First-principles data

1. amorphous form of HfOF₂, reaction HfH3* + F* → Hf vacancy + HfH3F(g) at a top Hf atom (originally bonded to 6 F), 1.39 nm² supercell: rev-vdW-DF2//r²SCAN+rVV10 (remark: not checked against measurements; one site of one small amorphous model) energy required for desorption of the etch product 3.49 eV
2. LaCl3(10-10), reaction La(NMe2)* + 2 Cl* → La vacancy + LaCl2(NMe2)(g) at a top La atom (originally bonded to 8 Cl), 1.96 nm² cell: RPBE//r²SCAN+rVV10 (remark: not checked against measurements) energy required for desorption of the etch product 1.69 eV
3. clean NiO(100) surface, reaction NiCl2(PMe3)* + 2 H* (on O) → Ni vacancy holding 2 H + NiCl2(PMe3)(g) at a top Ni atom (originally bonded to 5 O), 1.38 nm² supercell: r²SCAN+rVV10 (remark: not checked against measurements; a structure isn't fully relaxed; another spin state is close in energy) energy required for desorption of the etch product 3.17 eV
4. fluorinated monoclinic ZrO2(-111), with 18.0 F per nm², reaction Zr(hfac)* + 3 F* → Zr vacancy + ZrF3(hfac)(g) at a top Zr atom (originally bonded to 6 F; already out on the surface, 6.4 Å from its lattice site), in a rebuilt form of the surface, 1.33 nm² cell: RPBE//r²SCAN+rVV10 (remark: not checked against measurements; the surface has many rebuilt forms, and lower ones may exist; the surface is metastable, as it has a lower form) energy required for desorption of the etch product -0.09 eV